r²SCAN predicts that a S-on-P substitution (S(P)) in In₄NP₂As (Pmm2) (1 in 8) has a unit-cell parameter a of 4.056 Å, a cell length b of 8.165 Å, a c of 5.682 Å, an average bond length at the dopant site (4 nearest neighbors) of 2.629 Å and a lattice volume change on a per-atom basis of 0.576 %. r²SCAN gives Sr2Ru2As2N (C2/m) a unit-cell parameter a of 11.50 Å, a cell length b of 4.020 Å and a c of 7.214 Å. r²SCAN predicts that a Sn-on-Se substitution (Sn(Se)) (site 2 of 3) in wurtz-stannite Cu₂CdSiSe₄ (1 in 16) has a unit-cell parameter a of 7.896 Å, a cell length b of 6.939 Å, a c of 6.649 Å, an average bond length at the dopant site (4 nearest neighbors) of 2.623 Å and a lattice volume change on a per-atom basis of 1.582 %. r²SCAN gives a Cu-on-Sn substitution (Cu(Sn)) in SnS₂ (tin sulfide) (Fd3̄m) (25% Cu) a unit-cell parameter a of 10.23 Å, an average bond length at the dopant site (6 nearest neighbors) of 2.410 Å and a lattice volume change on a per-atom basis of -5.924 %. r²SCAN gives a Pd-on-Ge substitution (Pd(Ge)) in Mg₂GeO₄ (Fd3̄m) (1 in 8) a unit-cell parameter a of 8.293 Å, an average bond length at the dopant site (4 nearest neighbors) of 1.983 Å and a lattice volume change on a per-atom basis of 1.658 %. r²SCAN gives a S-on-N substitution (S(N)) (site 4 of 4) in YSc₆N₇ (yttrium scandium nitride) (Immm) (1 in 14) a unit-cell parameter a of 3.254 Å, a cell length b of 4.620 Å, a c of 22.87 Å, an average bond length at the dopant site (6 nearest neighbors) of 2.459 Å and a lattice volume change on a per-atom basis of 3.483 %. r²SCAN predicts that a Cu-on-Pd substitution (Cu(Pd)) (6-fold site) in Pd₂TlSe₃ (palladium thallium selenide) (P3̄m1) (1 in 12) has a unit-cell parameter a of 7.418 Å, a c of 5.819 Å, an average bond length at the dopant site (6 nearest neighbors) of 2.507 Å and a lattice volume change on a per-atom basis of -2.492 %. r²SCAN gives the Lu-Pd-Sn compound LuPdSn (P31m) a unit-cell parameter a of 7.503 Å and a c of 3.840 Å. r²SCAN gives P substituting for O (site 2 of 2) in orthorhombic LaGaO3 (Pnma) (1 in 24) (remark: doubtful: the cells may differ in a second way, such as a distortion that only some of them made, so their differences needn't come from the stated change) a unit-cell parameter a of 5.559 Å, a cell length b of 7.902 Å, a c of 5.598 Å, an average bond length at the dopant site (2 nearest neighbors) of 2.233 Å and a lattice volume change on a per-atom basis of 3.951 %. rVV10 predicts that VPt₃Se₈ (vanadium platinum selenide) (P2/m) has a unit-cell parameter a of 6.564 Å, a cell length b of 3.752 Å and a c of 10.63 Å. r²SCAN predicts that a Te-on-In substitution (Te(In)) in InS (indium sulfide) (Pnnm) (6.25% Te) has a unit-cell parameter a of 4.612 Å, a cell length b of 10.72 Å, a c of 4.058 Å, an average bond length at the dopant site (4 nearest neighbors) of 2.829 Å and a lattice volume change on a per-atom basis of 0.862 %. r2SCAN+D3(BJ) gives P substituting for S (site 2 of 4) in Hf2S2SeTe (P1) (1 in 8) a unit-cell parameter a of 3.707 Å, a cell length b of 6.474 Å, a c of 12.91 Å, an average bond length at the dopant site (3 nearest neighbors) of 2.548 Å and a lattice volume change on a per-atom basis of -2.339 %. r²SCAN predicts that a Li-on-Sn substitution (Li(Sn)) in Cu₂SnTe₃ (copper tin telluride) (Cm) (1 in 5) has a unit-cell parameter a of 7.445 Å, a cell length b of 12.94 Å, a c of 4.282 Å, an average bond length at the dopant site (4 nearest neighbors) of 2.711 Å and a lattice volume change on a per-atom basis of -1.983 %. r²SCAN predicts that TlHfSe2Cl (P21/m) has a unit-cell parameter a of 8.765 Å, a cell length b of 3.836 Å and a c of 8.983 Å. r²SCAN predicts that a Cr-on-Ti substitution (Cr(Ti)) in AlB2-type TiB₂ (P6/mmm) (25% Cr) has a unit-cell parameter a of 3.012 Å, a c of 3.187 Å, an average bond length at the dopant site (12 nearest neighbors) of 2.357 Å and a lattice volume change on a per-atom basis of -1.976 %. r²SCAN predicts that WFe3Si2 (P4/mmm) has a unit-cell parameter a of 2.719 Å, a c of 8.985 Å, a density of 10.19 g/cm^3, a ⟨d_NN⟩ of 2.385 Å and a mean separation ⟨d⟩ between tungsten and its 12 closest neighbors of 2.659 Å.